BaAs2O6 in P6_3/mcm, No. 193, (10-12) surface | r2SCAN | ionization potential (IP): 6.97 eV
Ge(TeO3)2 in P2_1/c, No. 14, (011) surface | r2SCAN+rVV10 | ionization potential (IP): 6.75 eV
SiC2 in P4_32_12, No. 96, (101) surface | r2SCAN | ionization potential (IP): 4.94 eV
Li3PS4 in Pna2_1, No. 33, (100) surface | r2SCAN | ionization potential (IP): 5.87 eV
Al4CO4 in Cmc2_1, No. 36, (010) surface | r2SCAN | ionization potential (IP): 5.47 eV
Tl2Si2O5 in R32, No. 155, (0001) surface | r2SCAN | ionization potential (IP): 5.26 eV
Sr4AgHgSnSb in P4/mmm, No. 123, (101) surface | r2SCAN | ionization potential (IP): 2.67 eV
RbBaSb in Pnma, (110) surface | r2SCAN | ionization potential (IP): 2.57 eV
Ag3Sn2Si3P6 in I-43m, (110) surface | r2SCAN+rVV10 | ionization potential (IP): 5.20 eV
Fe2WO6 in P4_2/mnm, No. 136, (110) surface | r2SCAN+U | ionization potential (IP): 7.89 eV
MgAl3SiP5 in C222_1, No. 20, (510) surface | r2SCAN+rVV10 | ionization potential (IP): 5.64 eV
InGeS in P-3m1, (0001) surface | r2SCAN+rVV10 | ionization potential (IP): 5.66 eV
NaGa3N3H in P3m1, No. 156, (11-20) surface | r2SCAN | ionization potential (IP): 4.15 eV
Ho2HfO2N2 in Pbam, No. 55, (010) surface | r2SCAN (remark: 4f levels left out) | ionization potential (IP): 3.47 eV
CoAsS in Pmn2_1, No. 31, (110) surface, spin-unpolarized | r2SCAN | ionization potential (IP): 5.16 eV
NiAs2O4 in P4_2/mbc, No. 135, (110) surface | r2SCAN+U | ionization potential (IP): 6.25 eV
Cs2Co2PtTe6 in P2_1/c, No. 14, (100) surface, spin-unpolarized | r2SCAN | ionization potential (IP): 0.81 eV
Li2ZnAl2(CN2)5 in C222_1, No. 20, (510) surface | r2SCAN | ionization potential (IP): 6.14 eV
Ac2O3 in Pnma, No. 62, (100) surface | r2SCAN | ionization potential (IP): 4.84 eV
PtAsP in P2_13, No. 198, (100) surface | r2SCAN | ionization potential (IP): 5.37 eV
KMg2BiSe in P21/m, (001) surface | r2SCAN+rVV10 | ionization potential (IP): 2.98 eV
PtSiS in P213, (100) surface | r2SCAN+D4 | ionization potential (IP): 5.64 eV
GaAlO3 in Pna2_1, No. 33, (010) surface | r2SCAN | ionization potential (IP): 7.29 eV
MgTiN2 in R-3m, No. 166, (10-14) surface | r2SCAN | ionization potential (IP): 4.31 eV
KNaCu6S4 in R-3m, No. 166, (0001) surface | r2SCAN+rVV10 | ionization potential (IP): 3.18 eV
Ca3PbSe4 in I4/mmm, No. 139, (100) surface | r2SCAN+rVV10 | ionization potential (IP): 4.30 eV
Ru2Te3Se in P2_1, No. 4, (001) surface | r2SCAN | ionization potential (IP): 5.10 eV
Mg4V2O9 in P-3c1, No. 165, (10-14) surface | r2SCAN | ionization potential (IP): 6.48 eV
Rb3ReO5 in P-1, No. 2, (010) surface | r2SCAN | ionization potential (IP): 4.44 eV
CsAgSe in P6_3/mmc, No. 194, (11-24) surface | r2SCAN+rVV10 | ionization potential (IP): 3.68 eV
Ba2Sc2O5 in Pbam, No. 55, (010) surface | r2SCAN | ionization potential (IP): 4.56 eV
24R-SiC in R3m, No. 160, (11-20) surface | r2SCAN | ionization potential (IP): 5.55 eV; vs experiment: SiC (phase not stated): ionisation energy = 6.5 eV (approximate value)